DD-r²SCAN gives a substitutional As impurity at the O site in monoclinic HfO2 (on O bonded to 4 Hf at 2.20 Å on average, magnetization 0 μB per cell at charge +3 and 1 μB per cell at charge +2, not the lowest-energy form at charge +2) (remark: it has rearranged away from the named sites; one charge is never the lowest (negative U); from an extrapolated curve; such barriers missed their lab check, and real ones can be far lower) a classical capture barrier from the configuration-coordinate curves (electron capture at charge +3) of 0.21 eV. DD-r²SCAN predicts that an In vacancy in c-In2O3 (In site with 6 O ligands, mean bond length 2.19 Å, net spin moment 3 μB when the charge is +2 and 2 μB when it is +1) (remark: the same atoms are lower as another defect; the spin is unsure; from an extrapolated curve; such barriers missed their lab check, and real ones can be far lower) has a classical capture barrier from the configuration-coordinate curves (electron capture at charge +2) of 0.30 eV. HISS predicts that a gallium–oxygen divacancy in indium gallium zinc oxide (InGaZnO4) (P2/m, monoclinic) (ordered cation arrangement, at the O site with 2 Ga and 2 Zn nearest neighbours, mean distance 2.03 Å, net magnetization 1 μB in charge state +2 and 2 μB in charge state +1, metastable structure in charge state +1) (remark: one charge is never the lowest (negative U); such barriers missed their lab check, and real ones can be far lower) has a classical capture barrier from the configuration-coordinate curves (hole capture at charge +1) of 0.80 eV. HSE06 hybrid DFT predicts that the complex formed by a substitutional Li impurity at the Ga site and a N vacancy in gallium nitride (GaN) (total magnetization (μB): 1 for q = 0, 0 for q = -1, metastable minimum for q = -1) (remark: one charge is never the lowest (negative U); from an extrapolated curve; such barriers missed their lab check, and real ones can be far lower) has a classical capture barrier from the configuration-coordinate curves (hole capture at charge -1) of 0.05 eV. HSE06 hybrid DFT predicts that a substitutional Rh impurity at the Zn site in zinc oxide (ZnO) (overall spin moment 2 μB when the defect charge is +1, 3 μB when it is 0) (remark: a lower electronic state was found; one vibration describes it poorly; such barriers missed their lab check, and real ones can be far lower) has a classical capture barrier from the configuration-coordinate curves (electron capture at charge +1) of 0.24 eV. r2SCAN meta-GGA gives Cr on Si's site in beta-Si3N4 (P63/m) (net spin 2 μB at charge 0 and 3 μB at charge -1) (remark: from an extrapolated curve; such barriers missed their lab check, and real ones can be far lower) a classical capture barrier from the configuration-coordinate curves (electron capture at charge 0) of 1.25 eV. r2SCAN meta-GGA gives a substitutional Os impurity at the Zr site in baddeleyite (ZrO2) (total magnetization (μB): 1 for q = -3, 0 for q = -4, metastable minimum for q = -3) (remark: one charge is never the lowest (negative U); the host also self-traps holes; such barriers missed their lab check, and real ones can be far lower) a classical capture barrier from the configuration-coordinate curves (hole capture at charge -4) of 2.16 eV and a Marcus capture barrier (hole capture at charge -4) of 2.02 eV. HISS predicts that interstitial Ga in beta-Ga2O3 (C2/m) (net spin 1 μB at charge +2 and 0 μB at charge +1) (remark: one charge is never the lowest (negative U); the host also self-traps holes; such barriers missed their lab check, and real ones can be far lower) has a classical capture barrier from the configuration-coordinate curves (hole capture at charge +1) of 1.82 eV and a Marcus capture barrier (hole capture at charge +1) of 1.49 eV.